When Br1 Cs1 Te2 Th1 (No. 11) is calculated with r2SCAN+rVV10, the per-atom electron population of the occupied Cs(5p) states is 6.0, the Cs 5p-band center vs. VBM (occupied states) is -7.99 eV, the per-atom electron population of the occupied Th(6d) states is 2.3, the per-atom electron population of the occupied Th(5f) states is 0.6, the Th 5f-band center vs. VBM (occupied states) is -0.93 eV and the per-atom electron population of the occupied Te(5s) states is 1.7.